Simulation summary

Task: estimate the r2SCAN result for CaMg2WN4 (No. 31).
Answer: spontaneous polarisation 101 μC/cm², upper bound on the polarization switching barrier 123 meV atom⁻¹, polar double-well depth (upper bound) 123 meV atom⁻¹, upper bound on the ideal switching field 31.8 MV/cm and energy difference ΔE (non-polar reference minus polar structure) 123 meV atom⁻¹

Task: estimate the r2SCAN result for Bi3O4F (C2).
Answer: spontaneous polarisation 6.7 μC/cm², upper bound on the polarization switching barrier 0.2 meV atom⁻¹, polar double-well depth (upper bound) 0.2 meV atom⁻¹ and energy difference ΔE (non-polar reference minus polar structure) 0.2 meV atom⁻¹

Q: What does r2SCAN+U give for RbMnPO4 (No. 4)?
A: The spontaneous polarisation is 5.8 μC/cm², the upper bound on the polarization switching barrier is 13.5 meV atom⁻¹, the polar double-well depth (upper bound) is 7.9 meV atom⁻¹, the upper bound on the ideal switching field is 57.5 MV/cm and the energy difference ΔE (non-polar reference minus polar structure) is 13.5 meV atom⁻¹.

Q: What does r2SCAN give for ordered Ba0.25Sr0.75TiO3 (No. 107)?
A: The spontaneous polarisation is 26.4 μC/cm², the upper bound on the polarization switching barrier is 0.8 meV atom⁻¹, the polar double-well depth (upper bound) is 0.8 meV atom⁻¹, the upper bound on the ideal switching field is 0.6 MV/cm and the energy difference ΔE (non-polar reference minus polar structure) is 0.8 meV atom⁻¹.